Simulation summary

| formula | symmetry | case | method | remark | result |
|---|---|---|---|---|---|
| ordered In$_{0.5}$Ga$_{0.5}$S | P-6m2 | (0001) biaxial strain, ε$_{∥}$ = +4.5%, ε$_{⊥}$ = 0 | optB88-vdW | doubtful: the gap is so narrow that the bands may be crossed or inverted | theoretical band gap 0.11 eV |
| LaMn$_{4}$Cu | Amm2 | - | GGA-PBE | - | net magnetic moment μ 0.05 Bohr magnetons per atom |
| AlB$_{3}$N$_{3}$P | Imm2 | - | GFN1-xTB (tight binding) | - | electron band mass 0.86 m_0 |
| ZrCrN2 | P4/mmm | - | GGA-PBEsol | - | ΔE$_{f}$ -1.18 eV atom⁻¹ |
| Ni$_{3}$Sn$_{2}$Sb$_{2}$ | C2/m | in the Ni$_{3}$Sn$_{2}$Bi$_{2}$ lattice | optB88-vdW | - | theoretical band gap 0.00 eV |
| cesium magnesium bromide (CsMgBr3) | P63/mmc, #194 | - | GGA-PBE | without LO-TO splitting | highest optical phonon frequency at Γ 309 cm⁻¹ |
| Sn$_{3}$S$_{5}$Se | P3m1 | - | PBE+D3(BJ) | - | stiffness matrix element C13 14.04 GPa; stiffness matrix element C33 29.69 GPa; stiffness matrix element C44 11.02 GPa; ν (Hill average) 0.237 |
| WTaSe3Te | P3m1 | +2.4% biaxial strain in the (0001) plane | WC | - | theoretical band gap 0.00 eV |
| SnSi$_{2}$ | Imm2 | applied [010]–[001] shear of +2.25% | PBE0@PBE | - | theoretical min. direct gap 1.858 eV |
| RuGe2 | Cmce | +2% biaxial strain in the (001) plane | DFT-LDA | - | density of electronic states g(E) within roughly 0.4 eV on either side of the Fermi level 0.596 states/eV per atom |
| ordered Hf$_{0.75}$Ti$_{0.25}$O$_{2}$ | Amm2 | in the Hf$_{3}$ZrO$_{8}$ lattice | GGA-PBEsol | - | theoretical min. direct gap 2.731 eV |
| DyPtBi | F-43m | - | GGA-PBE | without LO-TO splitting | highest optical phonon frequency at Γ 121 cm⁻¹ |